First-principles data

MgZn2WO6 (R3), Cu substituting for Zn (3-fold site), 1 in 8 by HSE06 (remark: doubtful) => calculated maximum gap around the Fermi energy 2.932 eV
SnGe3 (I-42d, no. 122), v_Ge^{0} (next to 2 Ge and 2 Sn), 32-atom host supercell by r²SCAN => mean outward NN displacement Δr around the defect -0.252 Å, greatest distance moved by any host atom 0.437 Å
CaInF6 (Fm-3m, no. 225), (0 0 1) surface, 12.9 Å thick by r²SCAN => mean nearest-neighbour (NN) spacing 2.086 Å, extent of the slab's atomic coordinates along the surface normal 12.78 Å, shortest interatomic distance 2.058 Å
LaIr2Al3 (P6/mmm, no. 191), Y_La, on 1 of 6 sublattice sites by HSE06 (remark: doubtful: it includes the strain energy of another functional's geometry) => ΔE_sub -0.37 eV
TaNb2Al (P4/mmm, no. 123), Mn_Ta, on 1 of 8 sublattice sites by GGA-PBEsol => mean density of states in a window of roughly ±0.4 eV centred on EF 0.761 states/eV per atom
YCuSi (P-6m2, no. 187) by r²SCAN => lattice parameter a 4.009 Å, unit-cell edge length c 4.059 Å, density ρ 5.307 g/cm^3, mean nearest-neighbour (NN) spacing 2.569 Å, shortest interatomic distance 2.314 Å
Hf2Cr3Mn (R-3m, no. 166), Ta_Hf, on 1 of 8 sublattice sites by HSE06 => mean density of states in a window of roughly ±0.4 eV centred on EF 0.455 states/eV per atom
KSb2Se4 (P-1, no. 2), Br_Se (site 1 of 4), on 1 of 16 sublattice sites by vdW-DF-cx => calculated maximum gap around the Fermi energy 0.418 eV, calculated energy of the lowest unoccupied state relative to the highest occupied state 0.000 eV